Simulation summary

* GaSe, nanosheet, +1.6% uniaxial strain along the shortest lattice vector: PET-MAD-S 1.6+D3(BJ) (machine-learned potential) (remark: without LO-TO splitting) highest Γ-point phonon frequency 300 1/cm